We ran DFT (PBEsol) on a thin (010)-oriented layer of NbW2Mo (about 9 Å thick, orientation given in the ordered crystal's axes, with vanadium in place of the outermost molybdenum) and found that its E_vac − EF is 4.70 eV.
We ran DFT (PBEsol) on a (010) film of CrIrNi (about 8 Å thick (on the ordered crystal's own axes)) and found that its E_vac − EF is 5.31 eV.
When the (100) surface of ThIrSi3 in I4mm (6.4 Å film) is calculated with r2SCAN+D3(BJ)-ATM+SOC, the E_vac − EF is 4.10 eV.
When the MgYPt2 (110) surface in Fm-3m (thickness t = 9.4 Å) is calculated with DFT (PBEsol), the E_vac − EF is 3.53 eV.
When a (100) film of HfAgZn (about 8 Å thick (on the ordered crystal's own axes), with Au for the outermost Ag) is calculated with HSE06 hybrid DFT, the E_vac − EF is 3.91 eV.
When the LaSnSe (100) surface in I4/mmm (thickness t = 6.3 Å) is calculated with r2SCAN+SOC, the E_vac − EF is 3.92 eV.
We ran DFT (PBEsol) on the CoAl3 (100) surface in P42/mnm (thickness t = 12.4 Å) and found that its E_vac − EF is 4.26 eV.
We ran DFT (PBEsol) on the Nb5IrRh4 (101) surface in P4/mmm (thickness t = 11.2 Å) and found that its E_vac − EF is 4.18 eV.